{"compound": "monoclinic Mn2Cr3O12", "space_group": "P2_1/c, no. 14", "method": "r2SCAN+U", "average volume per atom [Å³/atom]": 13.9}
{"compound": "monoclinic Sn5Se7", "space_group": "C2/m, no. 12", "method": "DFT (PBEsol)", "average volume per atom [Å³/atom]": 26.0}
{"compound": "orthorhombic perovskite CaTiO3", "method": "r2SCAN+rVV10, averaged at 300 K", "average effective mass of holes [m_0]": 3.00}
{"compound": "tetragonal Ca2LaZn", "space_group": "I4/mmm, no. 139", "method": "r2SCAN+rVV10", "average volume per atom [Å³/atom]": 33.4}